Within PBEsol+DMFT, orthorhombic FePdSrAs₂ (space group F222) (+1.6% [001] uniaxial strain) is found to have a calculated band gap of 0.00 eV.
monoclinic SnS₂O₈ (space group C2/m) was studied in r2SCAN+rVV10 (remark: doubtful), where its hole mass (harmonic mean over directions) equals 5.383 m_e.
orthorhombic Ag₂SiO₃ (silver metasilicate) (space group P2₁2₁2₁) (+1.6% [010] uniaxial strain) was studied in MACE-MPA-0+D3(BJ) (machine-learned potential), where its energy relative to the unstrained cell equals 0.327 meV/atom and its uniaxial stress, positive in tension equals 0.475 GPa.
cubic In₃Ca (space group Pm-3m) was studied in LDA (remark: without LO-TO splitting), where its highest zone-center phonon frequency equals 194 cm-1.